| crystal | space group | case | method | remark | result |
|---|---|---|---|---|---|
| MgCd3Hg2Te6 | C2 | In substituting for Hg (site 2 of 2), 1 in 6 | HSE06 | - | calculated maximum gap around the Fermi energy 1.077 eV; calculated occupied-unoccupied gap 0.000 eV |
| Ti5Mo3N4 | Pmm2 | - | r2SCAN | - | unit-cell edge length a 4.150 angstrom; lattice parameter b 4.272 angstrom; lattice parameter c 8.293 angstrom |
| ordered WS1.5Se0.5 | #11 | - | rSCAN | - | calculated energy gap 1.05 eV |
| CaRuCoSi2 | I-4m2 | (100) surface, 10.0 Å film | WC | - | density of states N(E) averaged over approximately E_F ± 0.2 eV 0.645 states/eV per atom |
| Pd3CuGa2 | #72 | - | PBEsol | - | Debye characteristic temperature from elastic data 236.0 K |
| W3MoRu12 | Pmm2 | neutral W vacancy (site 3 of 3), 32-atom cell, from the pure elements | r²SCAN+SOC | doubtful: it includes the strain energy of another functional's geometry | E_form 3.29 eV |
| Rb3TaS2Se2 | Fmm2 | - | LDA | - | enthalpy of formation -1.33 eV/atom |
| LiPtSn | #216 | - | HSE06 | - | volume 19.4 A^3/atom |
| VMo | #129 | - | PBEsol | - | incompressibility 239 GPa |
| HfCoSi3 | Cmmm | (010) surface, 10.2 Å film | PBEsol | - | density of states N(E) averaged over approximately E_F ± 0.2 eV 0.759 states/eV per atom |
| Ba5Ga2Bi5(110) surface | #12 | 13.4 Å thick film | PBEsol | - | density of states N(E) averaged over approximately E_F ± 0.2 eV 0.397 states/eV per atom |
| PtPd3P | #12 | Ir dopant on a Pt site, 1/6 substitution | PBEsol | - | substitution energy E_sub 0.66 eV |
| Sr8Bi4OF2 | I4/mmm | Ge substituting for Bi (14-fold site), 1 in 8 | HSE06 | - | calculated occupied-unoccupied gap 0.000 eV |
| CsCl-type OsSi | - | Cu dopant on an Os site, 1/16 substitution | r²SCAN+SOC | - | substitution energy E_sub 2.02 eV |
| Mg5Ga4Al4 | #87 | - | SevenNet-l3i5 (machine-learned potential) | - | incompressibility 50 GPa |
| MgMnCr4Se8 | #216 | neutral interstitial Mg, 28 atoms/cell | PBEsol | doubtful: the moment doesn't fit the electron count, so bands are partly filled on this k-mesh | calculated maximum gap around the Fermi energy 0.201 eV; calculated occupied-unoccupied gap 0.000 eV |
| KLiZnTe2(100) surface | #119 | 13.0 Å thick film | PBEsol | - | valence band maximum below the vacuum level 4.29 eV |
| Co3Si | #194 | Pb dopant on a Co site, 1/18 substitution | HSE06 | doubtful: it includes the strain energy of another functional's geometry | substitution energy E_sub 2.86 eV |
| CdZn4S2Te3 | #8 | neutral S vacancy defect (next to 4 Zn), 30 atoms per supercell, pure elements as reference | PBEsol | - | E_form 2.94 eV |
| In2GaPAs2 | #156 | Pb dopant on an In site (site 3 of 4), 1/12 substitution | rMS-RPBEl | - | calculated occupied-unoccupied gap 0.000 eV |
| Zr2TiGa2 | #12 | - | r2SCAN | - | unit-cell edge length a 6.965 angstrom; lattice parameter b 8.390 angstrom; lattice parameter c 3.932 angstrom |
| Ba5SrMg4 | P4/mmm | Li substituting for Mg (site 1 of 2), 1 in 16 | r2SCAN | - | substitution energy E_sub 0.13 eV |
| Cr4AlGeC2 | #187 | - | SevenNet-l3i5 (machine-learned potential) | - | lowest ω_opt(Γ) (< 0 if imaginary) 53.48 cm^-1 |
| SrHOI | P63mc | - | PBEsol | without LO-TO splitting | ω_max(Γ) 3561 cm^-1 |